formula & system & functional & remark & result \\
\hline
gaseous Zn(vinyl)Cl & - & PBE0-D3(BJ) & - & dipole moment 2.46 D; HOMO energy, E_HOMO -8.18 eV; calculated HOMO-LUMO separation 7.16 eV; zero-point vibrational correction 112.7 kJ/mol; molar entropy under standard conditions of pressure, 298 K 320 J/(mol K); harmonic vibrational frequency of the most intense IR band 595 cm⁻¹ \\
slab model of the monoclinic ZrO₂ (1̄11) surface (P21/c, free-standing, 5 cation layers) & after in-plane lattice relaxation, areas referred to the as-cut slab, bare surfaces & one-shot HSE06 on r2SCAN+rVV10 orbitals and geometries & not checked against measurements; the k-mesh can miss a band edge & χ (bulk CBM, two-surface average) 2.58 eV \\
2,2,6,6-tetramethyl-3,5-heptanedione (enol) adsorbed on β-Si3N4(0001) with 6.0 NH2 and 6.0 NH per nm² & associative (non-dissociative) adsorption at 0.67 nm⁻² & r2SCAN+rVV10 & - & net Bader charge of the adsorbate -0.01 e; vacuum level shift upon adsorption -0.07 eV \\
monoclinic HfO₂, space group P21/c, doped with aluminum (12.5% of cation sites) and containing 3.12% compensating oxygen vacancies & film constrained in plane to the (111) net of the polar phase, biaxially strained by 0%, own lowest-energy orientation, alloy modeled by one Hf₂₈Al₄O₆₂ SQS & r2SCAN+rVV10 & - & effective number of nearest neighbors of Al 4.9; mean bond length around Al 1.871 Å; effective number of nearest neighbors of Hf 6.1; mean bond length around Hf 2.107 Å; effective number of nearest neighbors of O 3.0; mean bond length around O 2.071 Å \\